Computed values

hydroxylated monoclinic HfO2(001), with 7.6 bridging OH per nm², O atom (bonded to H and C, and to Hf of the surface; donating an H bond to O) of intact adsorbed MeOH, coverage 0.95 per nm²
functional: r2SCAN ΔSCF on r2SCAN+rVV10 geometries
remark: its lab check passed, but had no case like this
O 1s core ionization energy (relative to the vacuum level of the surface with no adsorbate, calibrated using one experimental peak): 538.76 eV
O 1s chemical shift referenced to the substrate's own O 1s line: 3.46 eV
initial-state contribution to the substrate-referenced oxygen 1s binding-energy shift: 1.93 eV
O 1s core-level shift from the substrate line (final-state part only): 1.53 eV

bare cubic TaN(100), distorted, O atom (bonded to C and Si, and to Ta of the surface; O-C 1.43 Å, O-Si 1.84 Å, O-surface Ta 2.21 Å; one of 2 alike) of intact adsorbed Si(OEt)4, coverage 0.65 per nm²
functional: r2SCAN ΔSCF on r2SCAN+rVV10 geometries
remark: its lab check passed, but had no case like this; the thin slab distorts; the surface is metastable, as it has a lower form; the slab is probably too thin, so it may be 0.4 eV off; the hole is probably overscreened in this small cell
binding energy of the O 1s photoemission line (zero at the Fermi level, calibrated using one measured line): 533.00 eV